Computed values

compound	case	theory	remark	activation barrier from the separately adsorbed reactants [eV]
CH3CH2OH_ads + N(CH3)2_ads → HN(CH3)2_ads + CH3CH2O_ads over Mo(110)	-	optB88-vdW//rev-vdW-DF2	the same calculation in rev-vdW-DF2 missed its lab check	0.41
reaction Ru(Cp)* + O* → Ru(cyclo[CCHCHCHCH])* + OH* on Ru(10-15)	-	rev-vdW-DF2	this method missed its lab check; the barrier may be far too high, as the path may not begin at the reactant's lowest pose	1.55
surface reaction CHCHCHCCHCHC(ads) + O(ads) → CCHCHCCHCHC(ads) + OH(ads) on Rh(211)	-	rev-vdW-DF2	this method missed its lab check	1.42
reaction Ir(MeCp)(cod)* + O* → Ir(MeCp)* + cyclo[CH(O)CH2CH2CHCHCH2CH2CH]* on Ir(211)	cod: 1,5-cyclooctadiene	r2SCAN+rVV10//rev-vdW-DF2	the same calculation in rev-vdW-DF2 missed its lab check; a much lower path may exist	3.29
Al(N(CH3)2)2* + TaF5* → Al(N(CH3)2)2F* + TaF4* on the Al-terminated Al3Ta(110) surface	-	r2SCAN+rVV10//rev-vdW-DF2	the same calculation in rev-vdW-DF2 missed its lab check	0.10
reaction Sc(N(CH3)2)2* + H* → Sc(N(CH3)2)* + HN(CH3)2* on Al/Sc-terminated Al3Sc(111)	-	RPBE//rev-vdW-DF2	the saddle is only one stage's, and another may be higher; DFT didn't follow the whole path	0.92
the reaction Al(CH3)3* + TiF4* → Al(CH3)3F* + TiF3* on Al-terminated γ-TiAl(110)	-	RPBE//rev-vdW-DF2	a much lower path may exist; only an estimate, as no saddle converged; further bonds break past the saddle	1.90